Simulation summary

gas-phase protolytic ligand exchange between IrCl3 and (CH3)2NNH2 forming Ir(CH3N(CH3)NH)Cl2 and HCl | CCSD(T)//ωB97X-D3(BJ) (remark: the same calculation in ωB97M-V missed its lab check on transition metals' reaction enthalpies; strong spin-orbit coupling is left out) | reaction enthalpy ΔH<sub>r</sub> (298 K) -109.8 kJ/mol
InCl<sub>3</sub>···CH<sub>3</sub>SH precursor complex on the gas-phase protolysis pathway to In(CH<sub>3</sub>S)Cl<sub>2</sub> + HCl, singlet spin state | ωB97X-D3(BJ) | r(H–Cl) for the bond made in the reaction 3.41 Å | hydrogen-chlorine bond order from Mayer analysis for the bond that the reaction forms 0.00
amorphous multicomponent oxide with In, Ga and Zn cations in a mole ratio of 2:3:1, O atom (bonded to 2 In and 1 Zn at 1.95 to 2.08 Å), melt-quench model no. 4, without defects | DFT (r2SCAN) (remark: such values missed their lab check; a learned potential made the glass) | ¹⁷O quadrupolar coupling constant C_Q 3.47 MHz | asymmetry η<sub>Q</sub> of the quadrupole coupling tensor 0.67
intergranular diffusion of O along the Σ9 (114)[1-10] symmetric tilt boundary in fcc Cu | DFT (r2SCAN) (remark: this method missed its lab check) | excess energy of O on a substitutional site over the most favorable O configuration there 0.58 eV | excess energy of O on an interstitial site over the most favorable O configuration there 0.00 eV
NH<sub>3</sub>* + Br* → NH<sub>2</sub>* + HBr* over the Mo/Si-terminated (110) face of tetragonal MoSi<sub>2</sub> | optB88-vdW//rev-vdW-DF2 (remark: not checked against measurements) | reaction energy for separately adsorbed reactants and products 1.36 eV
B on Si's site with added H near the interface of HfO2/SiO2 on Si0.75Ge0.25(001) strained to Si, 7.3 Å into the Si0.75Ge0.25 from interface 1, the upper (001) face of Si0.75Ge0.25 against SiO2 | hybrid DFT (HSE06) (remark: one site in one model; this method missed its lab check) | isotropic part of the 29Si hyperfine tensor at the atom with the largest spin, charge state -1 -143.8 MHz
cubic Y<sub>2</sub>O<sub>3</sub> (Ia-3), complex of a native O interstitial and a native O interstitial, defect charge -1, electron spin 1/2, point symmetry ~C1 | PBEsol on HSE06 geometries (remark: this charge is never the stable one) | sum of O atomic spin populations 0.99 electrons | sum of Y atomic spin populations 0.01 electrons
CHCHCCHC adsorbed on Al/Cu-terminated η2-CuAl(001) (axes b < c < a) | RPBE//rev-vdW-DF2 (remark: the same calculation in rev-vdW-DF2 missed its lab check) | formation energy with CH<sub>4</sub>(g) and H<sub>2</sub>(g) as reference states 8.43 eV
amorphous ternary oxide containing gallium and zinc in a mole ratio of 1 to 2, Zn atom (bonded to 4 O; 3.77 Å from the defect) at an O vacancy with one H 4.0 Å away (charge -1; as H on metal; the missing O was bonded to 1 Ga and 2 Zn; the metals nearest to the vacant site are Zn at 1.4 Å, Zn at 1.7 Å, Ga at 2.1 Å, Ga at 3.1 Å and Zn at 3.2 Å) | HSE06 on r²SCAN geometries (remark: such values missed their lab check; a learned potential made the glass; metals trap two of the electrons, and in HSE06 such forms are almost never as stable as charge +1) | C_Q(⁶⁷Zn) 15.4 MHz
O-vacancy defect near the interface between SiO<sub>2</sub> and Si(110), 0.7 Å into the amorphous SiO2 from interface 1, total charge 0, reaction: Si-Si + H2 → Si-H + H-Si | DFT (r2SCAN) (remark: one path at one site in one model; may include a change elsewhere in the stack; not checked against measurements) | forward energy barrier 1.52 eV | reverse barrier 2.36 eV | energy change of the reaction (products minus reactants) -0.84 eV
amorphous In-Ga-Zn oxide (In:Ga:Zn = 3:1:1), Zn atom (neighbours O at 1.96, 1.99 and 2.04 Å; H at 1.60 Å; nearest metal In at 3.06 Å; 1.6 Å from the defect) at an O vacancy holding one H (charge -1; as H on metal; the missing O was bonded to 2 In and 2 Zn; nearest metals Zn at 1.7 Å, In at 2.2 Å, Zn at 2.3 Å, In at 2.6 Å and Zn at 3.7 Å) | HSE06 on r²SCAN geometries (remark: such values missed their lab check; a learned potential made the glass; it may ionize in a larger cell; metals trap two of the electrons, and in HSE06 such forms are almost never as stable as charge +1; the sign means little, as η is near 1) | C_Q(⁶⁷Zn) -20.5 MHz | asymmetry η<sub>Q</sub> of the quadrupole coupling tensor 0.98
AlN, complex of a Zr substitutional on Al and an Y substitutional on Al, charge 0, spin 1/2, about Cs symmetry, nucleus: Al with 4 N at 1.87 to 1.93 Å, 3.0 Å from the atom with the most spin | hybrid DFT (HSE06) | ²⁷Al C<sub>Q</sub> -3.89 MHz | asymmetry of the EFG tensor 0.57 | atomic spin population (Voronoi partitioning) 0.016 electrons | s contribution to the site's PAW-sphere spin magnetisation 0.003 electrons | integrated p spin density inside the atomic PAW sphere 0.001 electrons | atomic d spin population ρ<sub>d</sub> (PAW sphere) 0.005 electrons